Computed values

Within DFT (PBE), Pt₄MnMg [I4/mcm] is found to have a magnetic moment of 0.00 Bohr magnetons per atom.
Within DFT (PBEsol), CrWNb₂N₄ [Amm2] (biaxial ε_∥ = +2%, (001) plane) is found to have a magnetic moment of 0.20 Bohr magnetons per atom.
Within DFT (PBE), PtRhCu₂ [P3m1] is found to have a magnetic moment of 0.11 Bohr magnetons per atom.
Within DFT (PBE), C15 Co₂Ti [Fd3̄m] is found to have a magnetic moment of 0.34 Bohr magnetons per atom.